Calculated properties

We ran transition-state theory on optB88-vdW//r2SCAN+rVV10 on the reaction Hf(NMe2)4 → C8H23HfN4* + H* (by C-H scission; Hf(NMe2)4 = tetrakis(dimethylamido)hafnium) at a full inhibitor layer of butyl(dimethylamino)dimethylsilane (bound by SiMe2(nBu)(NMe2) → SiC8H20N* + ½ H2; 2.0 per nm²), less one molecule per cell, on pristine W(110) (at a gas pressure of 10 Pa, in a 1.48 nm² simulation cell) (remark: not checked against measurements; with estimated vibrations) and found that its Arrhenius activation energy for reaction from the adsorbed state (250 °C) is 0.71 eV, its log10[k(250 °C)/s⁻¹] for the adsorbed precursor state reacting is 1.6 and its log10 of the reaction probability per surface collision at 250 °C is -8.5.